When the reaction [C4H9S]* + ZrCl4 → Cl* + [C4H9S]ZrCl3 at a full inhibitor layer of butanethiol (bound by BuSH → C4H9S* + ½ H2; 6.1 per nm²) on bare W(110) (1.48 nm² cell, gas at 10 Pa) is calculated with transition-state theory on rev-vdW-DF2//r2SCAN+rVV10 (remark: not checked against measurements; from a constrained structure, not a true saddle; the top may be a constrained point on the way into the layer; with estimated vibrations), the log10 of the rate constant of the reaction from the adsorbed state in s⁻¹ (250 °C) is -27.6.

We ran transition-state theory on optB88-vdW//r2SCAN+rVV10 on the reaction Ru(tmm)(CO)3 → Ru(tmm)(CO)2* + CO* (Ru(tmm)(CO)3 = tricarbonyl(trimethylenemethane)ruthenium) at a full inhibitor layer of p-toluidine (bound by toluidine → C7H8N* + ½ H2; 1.9 per nm²) on clean ruthenium (0001) surface (in-plane cell area 1.57 nm², pressure of the gas 10 Pa) (remark: not checked against measurements; from a constrained structure, not a true saddle; the inhibitors move aside, over an unknown barrier; the top may be a constrained point on the way into the layer; with estimated vibrations) and found that its log10 of the rate constant of the reaction from the adsorbed state in s⁻¹ (250 °C) is 3.0.

We ran transition-state theory on rev-vdW-DF2//r2SCAN+rVV10 on the reaction Co(C5H5)* + H2 → CoH(C5H5)* + H* (with that H on an atom that held the fragment) on methylated amorphous SiO2 (a model of SiOCH), with 2.8 Si-CH3 and 1.4 OH per nm², carrying the product of O-H* + CoCp2 → O-Co(C5H5)* + CpH (in-plane cell area 1.45 nm², pressure of the gas 10 Pa) (remark: not checked against measurements; a spin crossing wasn't calculated; one patch of a glass that a learned potential made; the precursor's own reaction is doubtful; the slab may have a lower form; with estimated vibrations) and found that its log10 of the rate constant of the reaction from the adsorbed state in s⁻¹ (250 °C) is 5.8.

We ran transition-state theory on rev-vdW-DF2//r2SCAN+rVV10 on the reaction Ru(EtCp)2 → Ru(EtCp)* + EtCp* (Ru(EtCp)2 = bis(ethylcyclopentadienyl)ruthenium) on hydroxylated hexagonal La2O3(0001) slab with a surface OH concentration of 10.0 nm⁻² (in-plane cell area 1.20 nm², pressure of the gas 10 Pa) (remark: this method missed its lab check on sticking probabilities; crowded by its periodic images; the saddle covers only part of the step; the slab has a lower form; the surface has many forms, and lower ones may exist; with estimated vibrations) and found that its log10 of the rate constant of the reaction from the adsorbed state in s⁻¹ (250 °C) is -14.4.

We ran transition-state theory on ωB97M-V//r2SCAN+rVV10 on the reaction GeCl4 → GeCl3* + Cl* on amorphous HfO2 with 6.7 OH/nm² (in-plane cell area 1.19 nm², pressure of the gas 10 Pa) (remark: r2SCAN+rVV10 missed its lab check on sticking probabilities; a higher saddle may lie on the way; a lower path may exist; one patch of a glass that a learned potential made; with estimated vibrations) and found that its log10 of the rate constant of the reaction from the adsorbed state in s⁻¹ (250 °C) is 7.4.

When the reaction O-H* + MoO2Cl2 → O-MoO2Cl* + HCl at a full inhibitor layer of pinacolborane (bound by HBpin + H* → BC6H12O2* + H2; 2.7 per nm²) on amorphous Al2O3 with 7.2 OH per nm² (1.11 nm² cell, gas at 10 Pa) is calculated with transition-state theory on rev-vdW-DF2//r2SCAN+rVV10 (remark: not checked against measurements; from a constrained structure, not a true saddle; one patch of a glass that a learned potential made; the slab has a lower form; with estimated vibrations), the log10 of the rate constant of the reaction from the adsorbed state in s⁻¹ (400 °C) is 3.8.

When the reaction [C6H13BO2]* + Ru(tmm)(CO)3 → [C6H13BO2]Ru(tmm)(CO)2* + CO (Ru(tmm)(CO)3 = tricarbonyl(trimethylenemethane)ruthenium) at a full inhibitor layer of pinacolborane (bound by HBpin → HBpin*; 2.2 per nm²), less one molecule per cell, on bare TiN(100) slab (in-plane cell area 1.78 nm², pressure of the gas 10 Pa) is calculated with transition-state theory on optB88-vdW//r2SCAN+rVV10 (remark: not checked against measurements; from a constrained structure, not a true saddle; its electronic state is in doubt; with estimated vibrations), the log10 of the rate constant of the reaction from the adsorbed state in s⁻¹ (250 °C) is -13.5.

When the reaction Hf(MeCp)2Me2 → Hf(MeCp)2Me* + Me* (Hf(MeCp)2Me2 = dimethylbis(methylcyclopentadienyl)hafnium) on clean copper (111) surface (in-plane cell area 1.48 nm², pressure of the gas 10 Pa) is calculated with transition-state theory on optB88-vdW//r2SCAN+rVV10 (remark: r2SCAN+rVV10 missed its lab check on sticking probabilities), the log10 of the rate constant of the reaction from the adsorbed state in s⁻¹ (250 °C) is 1.9.

When the reaction Ru(cymene)(chd·H)* + H2 → Ru(chd·H)(H2)* + cymene (with further changes of bonds) on Si(100)-(2×1), with one H on each dimer atom, carrying the product of Si-H* + Ru(cymene)(chd) → Si-Ru(cymene)(chd·H)* (1.18 nm² cell, gas at 10 Pa) is calculated with transition-state theory on HSE06-D3(BJ)//r2SCAN+rVV10 (remark: not checked against measurements; a lower path may exist; the precursor's own reaction is doubtful; with estimated vibrations), the log10 of the rate constant of the reaction from the adsorbed state in s⁻¹ (250 °C) is -0.7.

We ran transition-state theory on ωB97M-V//r2SCAN+rVV10 on the reaction N-H* + Ru(tmm)(CO)3 → N-Ru(CO)3(tmm·H)* (Ru(tmm)(CO)3 = tricarbonyl(trimethylenemethane)ruthenium) on β-Si3N4(0001) with 6.0 Si-H/nm² and 6.0 NH/nm² (in-plane cell area 1.50 nm², pressure of the gas 10 Pa) (remark: r2SCAN+rVV10 missed its lab check on sticking probabilities; with estimated vibrations) and found that its log10 of the rate constant of the reaction from the adsorbed state in s⁻¹ (250 °C) is -16.8.